{"compound": "hexagonal KNb₃S₆", "space_group": "No. 182", "method": "r2SCAN", "energy of formation [eV/atom]": -1.40}
{"compound": "tetragonal Zr₄TcOs₃", "space_group": "No. 123", "method": "r2SCAN", "volume [Å³/atom]": 17.6}
{"compound": "Ca2Tl3In", "space_group": "P-3m1", "method": "r2SCAN, from the optical spectrum", "plasma energy of the free electrons [eV]": 6.25}
{"compound": "tetragonal SrZnBi₂", "space_group": "No. 139", "method": "r2SCAN+rVV10", "share of sunlight that a flat surface absorbs [%]": 48, "plasmonic quality −ε1/ε2 at 555 nm": 0.00, "reflectance at 555 nm [%]": 42, "transmittance of daylight through a film 10 nm thick [%]": 30, "contrast of the reflectance between polarisations at 555 nm [points]": 1, "ratio of the second-greatest to the greatest of the three principal plasma energies": 1}
{"compound": "CsIBr2", "space_group": "Pnma", "method": "r2SCAN+rVV10", "density [g/cm³]": 4.41, "energy above competing phases [meV/atom]": -51, "cohesive energy [eV/atom]": 2.44, "expt.": "density 4.25 g/cm³"}
{"compound": "tetragonal TlAgSe", "space_group": "No. 129", "method": "r2SCAN+rVV10", "mean electron mass [m_e]": 0.17}
{"compound": "triclinic BaP₈", "space_group": "No. 2", "method": "r2SCAN", "calculated least direct gap [eV]": 0.75}
{"compound": "tetragonal CsCd₂", "space_group": "No. 129", "method": "r2SCAN", "volume [Å³/atom]": 40.0}